{"compound": "Zr2Cu3AuAl2", "space_group": "P3m1", "method": "DFT (r2SCAN)", "Im ε_inter at ħω = 0.5 eV": 24, "Im ε_inter at ħω = 0.75 eV": 24, "Im ε_inter at ħω = 1 eV": 17, "Im ε_inter at ħω = 1.25 eV": 19, "Im ε_inter at ħω = 1.5 eV": 21, "Im ε_inter at ħω = 2 eV": 22}
{"compound": "Ti2Pd3Cu2", "space_group": "C2/m", "method": "DFT (r2SCAN)", "Im ε_inter at ħω = 0.5 eV": 51, "Im ε_inter at ħω = 0.75 eV": 38, "Im ε_inter at ħω = 1 eV": 37, "Im ε_inter at ħω = 1.25 eV": 32, "Im ε_inter at ħω = 1.5 eV": 29, "Im ε_inter at ħω = 2 eV": 26}
{"compound": "La6Zn23Ge", "space_group": "Fm-3m", "method": "DFT (r2SCAN)", "Im ε_inter at ħω = 0.5 eV": 84, "Im ε_inter at ħω = 0.75 eV": 55, "Im ε_inter at ħω = 1 eV": 47, "Im ε_inter at ħω = 1.25 eV": 41, "Im ε_inter at ħω = 1.5 eV": 33, "Im ε_inter at ħω = 2 eV": 30}
{"compound": "Pt2AuAl4", "space_group": "C2/m", "method": "DFT (r2SCAN)", "Im ε_inter at ħω = 0.5 eV": 66, "Im ε_inter at ħω = 0.75 eV": 38, "Im ε_inter at ħω = 1 eV": 26, "Im ε_inter at ħω = 1.25 eV": 19, "Im ε_inter at ħω = 1.5 eV": 13, "Im ε_inter at ħω = 2 eV": 8.9}
{"compound": "V3Al2N", "space_group": "P4132", "method": "DFT (r2SCAN)", "Im ε_inter at ħω = 3 eV": 15, "Im ε_inter at ħω = 5 eV": 11}
{"compound": "Pa3Ni4Si4", "space_group": "Immm", "method": "DFT (r2SCAN)", "Im ε_inter at ħω = 3 eV": 13, "Im ε_inter at ħω = 5 eV": 9.1}
{"compound": "TiW2", "space_group": "P-3m1", "method": "DFT (r2SCAN)", "Im ε_inter at ħω = 3 eV": 18, "Im ε_inter at ħω = 5 eV": 25}
{"compound": "Y2Rh4SnGe3", "space_group": "P-4m2", "method": "DFT (r2SCAN)", "Im ε_inter at ħω = 0.5 eV": 45, "Im ε_inter at ħω = 0.75 eV": 45, "Im ε_inter at ħω = 1 eV": 44, "Im ε_inter at ħω = 1.25 eV": 27, "Im ε_inter at ħω = 1.5 eV": 19, "Im ε_inter at ħω = 2 eV": 16}